an O vacancy with added NH near the interface of amorphous SiO2 on amorphous InGaZnO4 (model 2), 2.3 Å into the amorphous InGaZnO4 from interface 1
functional: HISS
remark: one site in one model; the passivant doesn't stay bonded at the defect; includes a wider rearrangement of the stack; an unsure charge correction; the same calculation in HSE06 missed its lab check
E(+4/+3) − EV, with EV of amorphous InGaZnO4: 1.32 eV
E(+3/+2) − EV, with EV of amorphous InGaZnO4: 2.12 eV